Calculated properties

| formula | space group | case | functional | remark | result |
|---|---|---|---|---|---|
| tetragonal ScRhCu2 | I4/mmm | - | DFT-LDA | - | bulk modulus K 175 GPa |
| orthorhombic La4Au3Li | Pmm2 | - | DFT (r2SCAN) | - | volume 28.0 Å³ per atom |
| cubic TiPtCuAl(110) | F-43m | slab thickness = 6.5 Å | DFT (r2SCAN) | - | ⟨dNN⟩ 2.569 angstrom; z_max − z_min of the slab's atomic positions 4.376 angstrom; minimum atomic pair distance r_min 2.494 angstrom |
| monoclinic PbCdSn2Se4 | Pm | neutral Sn monovacancy (site 2 of 2), periodic cell with 32 atoms | r2SCAN+rVV10 | - | avg. 1NN radial relaxation around the defect (+ outward, − inward) 0.106 angstrom; maximum host-atom displacement 0.401 angstrom |
| tetragonal UOS(100) | P4/nmm | slab thickness = 5.6 Å | DFT (PBEsol) | doubtful | electron work function 4.27 eV |
| tetragonal Ba2La4Sb3O2 | I4/mmm | neutral O self-interstitial, periodic cell with 33 atoms | DFT (r2SCAN) | - | electronic density of states near the Fermi level (within about 0.4 eV) 0.339 states/eV per atom |
| WPd5Pt3 | Imm2 | - | DFT-LDA | doubtful: it includes the strain energy of another functional's geometry | formation energy referenced to the I4/mmm phases of WPt8 and WPd8 -26.27 meV per atom |
| cubic ReSTe | F-43m | substitutional Cu impurity at the Re site, 1/16 substitution | r2SCAN+rVV10 | - | theoretical HOMO-LUMO gap 0.000 eV |